Simulation summary

aqueous cleavage of the Sn-O bond of Sn(OH)3-OZn(OH)(H2O)2 (a cluster model of an oxide of In, Ga, Zn or Sn, such as IGZO or ITO) by oxalic acid, 3 further explicit waters, etchant at 1 mol/L; LC-ωPBE-D3(BJ)/SMD//B3LYP-D4 (remark: this method missed its lab check; includes the metal's uptake of water; the metal may hold too few waters; forms with a further bridge, which can be much lower, were left out); Gibbs energy of the reactant complex relative to the separated reactants (25 °C) -64.5 kJ/mol; Gibbs energy of the product complex relative to the separated reactants (25 °C) -134.7 kJ/mol
chlorinated monoclinic HfO2(-111), with 9.2 Cl per nm², reaction Hf(HCOO)4* → Hf vacancy + Hf(HCOO)4(g) at a top Hf atom (originally bonded to 4 O and 3 Cl), 1.31 nm² cell; ωB97M-V//r²SCAN+rVV10 (remark: not checked against measurements; includes the strain of a crowded layer; may include a rearrangement of the surface); desorption energy of the etch product 4.46 eV